LuCuAl (P-62m), (10-10) surface, 12.1 Å film by DFT (r2SCAN) => γ_surf 1.7 J/m^2
In₃P₂Sb (Pmm2) by DFT (r2SCAN) => crystal density 5.104 g cm⁻³, mean nearest-neighbour (NN) spacing 2.611 Å, lattice constant a 4.326 Å, unit-cell parameter b 13.00 Å, lattice constant c 6.109 Å, average distance between Sb and its 4 nearest neighbours 2.779 Å
Ga₆NP₄As (R3) by DFT (r2SCAN) => crystal density 4.641 g cm⁻³, mean nearest-neighbour (NN) spacing 2.199 Å, lattice constant a 6.497 Å, lattice constant c 18.54 Å, average Ga nearest-neighbor distance 2.123 Å
NdPdSb₂ (P4/nmm), platinum substituting for palladium (PtPd), with 25% platinum by hybrid DFT (HSE06) => density of electronic states g(E) within roughly 0.4 eV on either side of the Fermi level 0.480 states/eV per atom, spin polarization around the Fermi energy 1.80 %, total spin moment per cell 13.05 μ_B, maximum local spin moment 3.092 μ_B
Ba₅Ta₄O₁₅ (P3̄m1) by DD-PBE0 => computed energy band gap 4.8 eV [experimental value: band gap = 4.06 eV (undoped)]
SnGeSSe (P2₁/m), free-standing 2D crystal, 2L by rev-vdW-DF2 => conduction band minimum below the vacuum level 4.0 eV
SnGe2SiTe8 (P-4) by AM05 (remark: doubtful: it includes the strain energy of another functional's geometry) => formation energy 0.0 eV per atom
MoSSe, Sb substituting for Se in a sheet, 1 in 12 by r2SCAN+D3(BJ)-ATM (remark: doubtful) => ionization energy 5.6 eV
Ta₂RuN₃ (101̄0) surface (P6̄2m), slab thickness = 8.9 Å by hybrid DFT (HSE06) (remark: doubtful: it includes the strain energy of another functional's geometry) => γ_surf 3.3 J/m^2
LaYAuZn (F-43m), Ag substituting for Au, 1 in 8 by r2SCAN+SOC => density of electronic states g(E) within roughly 0.4 eV on either side of the Fermi level 0.804 states/eV per atom
Mg₄CdGeS₄Te₂ (Cm) by PET-MAD-S 1.6 (machine-learned potential) => Hill shear modulus 28.82 GPa, VRH Young's modulus 73.73 GPa, maximum zone-centre phonon frequency ω_max of the modelled cell 331.4 1/cm, mixing enthalpy with respect to P3m1 Mg₂CdS₂Te and P3m1 Mg₂GeS₂Te -1.237 meV per atom, Hill-averaged Poisson ratio 0.279, polycrystalline longitudinal elastic wave velocity vl 4.673 km s⁻¹
NaH₃PNO₃ (P6₃), strontium substituting for sodium (SrNa), 1/6 substitution by DFT (PBEsol) (remark: doubtful: the cell isn't fully relaxed) => substitution energy E_sub 0.9 eV
NbFeGe (Pnma), (100) surface, 12.5 Å film by r2SCAN+rVV10 => WF 5.0 eV
NbVMo2 (Fm-3m), neutral Mo-on-Nb antisite, 32-atom cell, from the pure elements by AM05 (remark: doubtful: it includes the strain energy of another functional's geometry) => formation energy E_f 0.0 eV
TiTa₂Se₄ (110) surface (C2/m), slab thickness = 13.1 Å by hybrid DFT (HSE06) (remark: doubtful: it includes the strain energy of another functional's geometry) => γ_surf 0.8 J/m^2
RbNaHg2Br6 (R-3), (11-20) surface, 10.7 Å film by vdW-DF2 (remark: doubtful: it includes the strain energy of another functional's geometry) => γ_surf 0.1 J/m^2
MgCdSSe (Pm), (010) surface, 14.6 Å film by SevenNet-l3i5 (machine-learned potential) => γ_surf 0.4 J/m^2
LaCrS₃ (001) surface (Pnma), slab thickness = 6.5 Å by GAM => maximum local spin moment 3.256 μ_B
CoAl3 (Cmcm) by DFT (r2SCAN) => lattice constant a 2.896 Å, unit-cell parameter b 9.286 Å, lattice constant c 8.060 Å
AgZnHgGaS2Se2 (Cm) by PBEsol+D3 (remark: doubtful: it includes the strain energy of another functional's geometry) => formation energy -0.5 eV per atom
Sr₂PtH₆ (110) surface (Cmce), slab thickness = 5.1 Å by rev-vdW-DF2 => conduction band minimum below the vacuum level 2.3 eV
Ti₅Ru₄Pd (101) surface (P4/mmm), slab thickness = 9.0 Å by DFT (PBEsol) => density of electronic states g(E) within roughly 0.2 eV on either side of the Fermi level 0.849 states/eV per atom
Ca₂ZnNSb (P4/mmm) by TM => average volume per atom 20 Å^3/atom
Sc₂Ti₂N₃ (P1̄), sulfur substituting for nitrogen (SN) (next to 3 Sc and 3 Ti), 1/15 substitution by DFT (PBEsol) => substitution energy E_sub 1.8 eV
Ag₂PdCoF₆ (P1̄) by PBEsol+U (remark: doubtful) => average electron effective mass 2.32 m0
monoclinic ZrO₂ (001) surface, slab thickness = 10.4 Å by DFT (r2SCAN) => conduction band minimum below the vacuum level 3.3 eV [experimental value: ZrO2 (phase not stated): electron affinity = 2.4 eV]
MgCo₄Ga₃ (R3̄m), silicon substituting for gallium (SiGa) (8-fold site), 1/12 substitution by DFT (PBEsol) => density of electronic states g(E) within roughly 0.4 eV on either side of the Fermi level 0.490 states/eV per atom
BaIrPtO₆ (P312) by DFT (r2SCAN) => average volume per atom 15 Å^3/atom
La2RhNi3Si4 (P-4m2) by DFT (r2SCAN) => density of electronic states g(E) within roughly 0.4 eV on either side of the Fermi level 0.540 states/eV per atom
BaScCuTe₃ (001) surface (P2₁/m), slab thickness = 9.2 Å by HISS+SOC => computed energy band gap 1.8 eV
La₂Zr₂O₇ pyrochlore, iron substituting for zirconium (FeZr), 1/8 substitution by r2SCAN+rVV10 => total spin moment per cell 4 μ_B, maximum local spin moment 3.345 μ_B
BaCuSi (112̄0) surface (P6̄m2), slab thickness = 10.3 Å by DFT-LDA => density of electronic states g(E) within roughly 0.2 eV on either side of the Fermi level 0.769 states/eV per atom